crystal & symmetry & system & method & net atomic charge of Ba from Bader analysis, defect charge state 0 [e] \\
\hline
ordered ZnSe$_{0.25}$S$_{0.75}$ & P$\bar{4}$3m, no. 215 & Ba dopant on a Zn site, ordered phase of the alloy & r²SCAN & 1.43 \\